DFT results

| compound | space group | case | functional | remark | result |
|---|---|---|---|---|---|
| reaction Al(iPr-amd)(C2H5)2* → Al(iPr-amd)(C2H5)* + C2H5* on Al-terminated NiAl(100) | - | iPr-amd: N,N'-diisopropylacetamidinate | harmonic transition-state theory on r²SCAN+rVV10//rev-vdW-DF2 | the same calculation in rev-vdW-DF2 missed its lab check on barriers | log₁₀(k_−1/s⁻¹), reverse step, per site with θ = 1 for each reacting adsorbate, T = 300 °C -0.1; log₁₀ of the surface reaction probability per collision from the gas phase at 300 °C 0.0 |
| adsorbed GeH₄ on bare Ti(0001) | - | coverage 0.84 per nm², reacted: split into GeH (on Ti) and 3 × H (on Ti), 3 Ge-H bonds opened | RPBE | the same calculation in r2SCAN+rVV10 missed its lab check; the slab's magnetism is unchecked | reactive chemisorption energy, gas-phase reference (negative = exothermic) -4.41 eV |
| CoAl | Pm-3m, cubic | helium trapped by the cobalt vacancy | RPBE on rescaled r²SCAN geometries | not checked against measurements; run without spin, though r2SCAN would give the crystal moments | base-10 logarithm of the number of vacancies per host atom needed to bind half of the helium atoms at 100 °C -48.2; base-10 logarithm of the number of vacancies per host atom needed to bind half of the helium atoms at 400 °C -26.6; base-10 logarithm of the number of vacancies per host atom needed to bind half of the helium atoms at 800 °C -16.6 |
| the first intermediate in the aqueous cleavage of the Si-Si bond of SiF3-SiH2CH3 (a cluster model of carbon-doped silicon) by F⁻ | - | 3 further explicit waters, etchant at 1 mol/L, associative path; at this point: adduct | ωB97M-V/SMD//B3LYP-D4 | - | Si-Si Wiberg bond order (bond to the leaving group) 0.89; net atomic charge of the silicon centre from intrinsic atomic orbitals 1.67 e; intrinsic atomic orbital (IAO) charge of the departing silicon 0.51 e |
| a-Si:H with 10 at.% H (H₁₂Si₁₀₈ model) | - | reaction Si-Si + CH3OH → Si-OCH3 + H-Si of one molecule with one Si-Si bond, at one 2.36 Å bond picked as typical, with the attacked Si bonded to 4 Si, and the leaving Si to 4 Si at angles of 88°, 102° and 111° to the bond, at the transition state | r²SCAN+rVV10 | a learned potential made the glass; the highest of 3 saddles | imaginary normal-mode frequency with the remainder of the glass matrix immobilized 1065 cm⁻¹; distance of the leaving Si from the Si under attack 2.37 angstrom; Si(attacked)–O(molecule) distance 2.01 angstrom; distance d(O–H) between the molecule's O and the H being transferred 1.49 angstrom; r(leaving Si···transferred H) 1.71 angstrom |
| α-cristobalite SiO2(101) with 4.9 NH2 per nm² | - | etch step (*O)3Si(NH2) + HF(g) + H2O(g) → (*O)3SiF + H2O(g) + NH3(g) (HF replacing NH2, with H2O as the proton's relay), 1.63 nm² cell | RPBE//r²SCAN+rVV10 | r2SCAN+rVV10 missed its lab check on barriers; the surface is metastable, as it has a lower form | E_a (from the adsorbed state) 0.88 eV; ΔE‡ measured from the separated reactants 0.14 eV; E_a,rev (from adsorbed products) 1.14 eV; effective activation energy E_a,eff (largest rise from any state to any subsequent state, desorption included) 0.88 eV |
| TiSi₂ | Fddd, orthorhombic | Zr randomly substituted for Ti, concentration 19% on the titanium sublattice, 6.2 per 100 sites overall | GGA-PBEsol | - | closest Zr···Zr contact 3.16 angstrom; minimum interatomic distance r_min for Zr-Ti pairs 3.16 angstrom; minimum interatomic distance r_min for Zr-Si pairs 2.59 angstrom; closest Ti···Ti contact 3.15 angstrom; minimum interatomic distance r_min for Ti-Si pairs 2.51 angstrom; closest Si···Si contact 2.48 angstrom |
| freestanding (100)-oriented ZrO₂ thin film 6 cation layers thick, cut from the ferroelectric orthorhombic Pca2_1 phase | - | polarization along c, 1×2 supercell of 51 Å², unpassivated, 1 Al on Zr sites and 1 F on O sites, dopants at the surface cation layer | one-shot HSE06 on r²SCAN+rVV10 orbitals and geometries | not checked against measurements; the doped film is only metastable | incorporation energy per Al (corundum-type α-Al2O3 and HF → monoclinic ZrO₂ and H₂O) -1.549 eV per Al |
| bare Co(0001) | - | ordered monolayer of the carboxylic acid C13H10O2 (R-COOH → RCOO* + ½ H2, R = biphenyl-4-yl), 4.76 molecules per nm², 2 per cell | rev-vdW-DF2 | this kind of calculation missed its lab check | SAM thickness (uncoated surface's top atom to molecules' top atom, H atoms excluded) 11.2 angstrom |
| amorphous In-Ga-Zn oxide (In:Ga:Zn = 5:1:6) | - | O atom (bonded to 2 In and 2 Zn; 3.41 Å from the defect) at interstitial H (charge +1; as a hydroxyl; nearest metals Zn at 2.4 Å, Ga at 2.5 Å, In at 2.7 Å, In at 2.7 Å and In at 3.0 Å) | r²SCAN | not checked against measurements; a learned potential made the glass; includes a lasting rearrangement of the glass; without the cell's charged background, about 0.2 eV higher per unit of positive charge; with the core hole its sign may differ | O 1s binding energy shift in the initial-state approximation, relative to the O mean in the pristine film 0.45 eV; O 1s BE shift (initial state only, same atom, defective minus pristine) 0.12 eV |
| ZrSi₂ | Cmcm, orthorhombic | Mn(Zr) defect | r²SCAN | not checked against measurements | heat of solution of manganese (references: bulk Mn and bulk Zr) 2.68 eV |
| tetragonal PbTiO₃ | - | Fe(Pb) defect | DD-RSH-CAM | this method missed its lab check on levels | free-to-bound emission linewidth at 300 K (electron capture in charge state +1) 0.64 eV |
| m-ZrO₂ | - | Si(Zr)-Sr(Zr), charge -1, spin 1/2, about C1 symmetry, nucleus: Zr with 7 O at 2.07 to 2.28 Å, 2.17 Å from the atom with the most spin | HSE | this charge is never the stable one; the isotropic part is numerically unsure by about 3 MHz; the isotropic part lacks core polarization | ⁹¹Zr hyperfine interaction tensor eigenvalue closest to zero 3.82 MHz; zirconium-91 principal hyperfine coupling (intermediate in magnitude) 7.97 MHz; A(⁹¹Zr) principal value (largest in magnitude) 8.98 MHz |
| Sn atom dissolved interstitially in amorphous Ir₄₅Ta₅₅ | - | atom relaxed after insertion at the largest voids, unweighted mean over sites | RPBE on r²SCAN geometries | not checked against measurements; a learned potential made the glass | formation energy in the Sn-rich limit (bulk Sn reference) 0.91 eV |
| a-InGaO (In:Ga = 1:2) | - | Ga atom (bonded to 4 O at 1.78 to 1.89 Å), quenched sample no. 8, free of defects | LAK on r²SCAN geometries | such values missed their lab check; a learned potential made the glass | ⁷¹Ga quadrupolar coupling constant C_Q -17.0 MHz |
| amorphous Ga-Zn oxide (Ga:Zn = 1:1) | - | Zn atom (bonded to 3 O; to 4 O without the defect; 3.92 Å from the defect) at an O vacancy (charge +2; the missing O was bonded to 2 Ga and 1 Zn; nearest metals Zn at 2.1 Å, Ga at 2.1 Å, Ga at 2.5 Å, Ga at 3.1 Å and Ga at 3.7 Å) | LAK on r²SCAN geometries | such values missed their lab check; a learned potential made the glass; includes a lasting rearrangement of the glass | C_Q (e²qQ/h) of ⁶⁷Zn 53.2 MHz |
| reaction Pt(CH3)2(CO)2* → Pt(CH2)(CH3)(CO)2* + H* on Si-terminated PtSi(011) (axes b < a < c) precovered with 3.8 CH3 per nm² | - | slab cell with a surface area of 1.58 nm² | harmonic transition-state theory on optB88-vdW//rev-vdW-DF2 | the same calculation in rev-vdW-DF2 missed its lab check on clean surfaces' barriers; may be too fast, as any rise to the separated fragments isn't counted | lg(k_fwd/s⁻¹) at 200 °C -1.4; lg(k_fwd/s⁻¹) at 300 °C 1.1; lg(k_fwd/s⁻¹) at 400 °C 2.8; log₁₀ of the reaction probability per gas-surface collision at 300 °C, without blocking by the layer -5.5 |
| OH-terminated bixbyite In₂O₃(111) with a bridging OH density of 3.4 nm⁻² | - | O atom (in HO2; bonded to H and O, and to In of the surface) of the adsorbed product of the step OH* + H2O2 → OOH* + H2O, areal coverage of 0.56 per square nanometer | PBEsol ΔSCF on r²SCAN+rVV10 geometries | not checked against measurements; the product may have lower forms; less sure, as electrons probably drifted into a level that the hole pulls down | ΔE_B(O 1s) relative to gas-phase H₂O₂ (O bonded to H and O) -2.77 eV |
| aqueous acid hydrolysis (H₃O⁺) of the Si-O bond joining SiH(CH₃)₂ and OSiH₃ in a silylated-oxide or low-k-film cluster model | - | associative pathway, 3 additional explicit waters, etchant concentration 1 mol/L | PBE0-D3(BJ)/SMD//B3LYP-D4 | this method missed its lab check; probably too high, as the hydronium must stay beside the bond | free energy of activation ΔG_act (25 °C, max. rise from reactants or any prior minimum) 87.1 kJ/mol; per-bond log10 TST rate (rate in s⁻¹) for 1 M etchant at T = 25 °C -2.5 |
| Nb₂N | P-31m, trigonal | vacancy-mediated manganese diffusion, substituting for Nb, as a complex with a vacant Nb site | PBEsol on r²SCAN geometries | the same calculation in r2SCAN missed its lab check | activation energy for diffusion with a frozen-in vacancy concentration 2.34 eV |
| bare Ni(111) | - | ordered monolayer of the phosphonic acid C11H23O3P (R-PO(OH)2 → RPO3H* + ½ H2, R = undec-10-enyl), 4.81 molecules per nm², 1 per cell | rev-vdW-DF2 | not checked against measurements | grafting energy per molecule from the vapour onto the ungrafted surface (favourable when negative) -2.28 eV; reaction energy per unit area relative to the uncoated surface and gas-phase molecules (negative = favorable) -11.0 eV/nm²; work function of the unfunctionalized surface 5.36 eV |
| reaction Co(acac)3(g) + 2 SiH4(g) → CoSi2(s) + 9/2 C2H2(g) + 6 CO(g) + 10 H2(g) | - | acac: acetylacetonate | ωB97M(2) with measured sublimation enthalpies and rev-vdW-DF2's formation energy of the solid | the same calculation in ωB97M-V missed its lab check | enthalpy of reaction at 298 K 15.12 eV |
| SnS-structured monolayer PbSe | - | structural relaxation initialized in a polar state | HSE06 on r²SCAN+rVV10 geometries | not checked against measurements; it has no polar well | computed E_g 1.86 eV |
| amorphous InGaZnO4 (cooled at 270 K/ps) | - | H atom (neighbours Ga at 1.68 Å (which has 4 O), Zn at 1.79 Å (4 O); nearest O at 2.38 and 2.46 Å) at an O vacancy with one H 2.3 Å away (charge -1; as H on metal; the missing O was bonded to 2 In and 2 Zn; the metals nearest to the vacant site are Zn at 1.6 Å, In at 1.8 Å, Zn at 1.9 Å, In at 2.3 Å and Ga at 3.4 Å) | HSE06 on r²SCAN geometries | such values missed their lab check, which had only other elements; a learned potential made the glass; it may ionize in a larger cell; metals trap two of the electrons, and in HSE06 such forms are almost never as stable as charge +1 | ²H quadrupolar coupling constant (C_Q) 0.072 MHz; asymmetry parameter of the nuclear quadrupole interaction 0.10 |